Simulation summary

rev-vdW-DF2//r2SCAN+rVV10 predicts that the reaction O-[C4H12NSi]* + Hf(OtBu)4 → O-Hf(OtBu)3* + [C4H12NSi]OtBu (Hf(OtBu)4 = tetrakis(tert-butoxo)hafnium) at a full inhibitor layer of bis(dimethylamino)dimethylsilane (bound by SiMe2(NMe2)2 + H* → SiC4H12N* + C2H7N; 2.1 per nm²), less one molecule per cell, on a-SiO₂ with an OH site density of 4.1 sites/nm² (1.45 nm² cell) (remark: not checked against measurements; crowded by its periodic images; from a constrained structure, not a true saddle; one patch of a glass that a learned potential made; the reference layer relaxed to a lower form; the slab has a lower form) has a barrier height measured from the adsorbed state of 2.03 eV.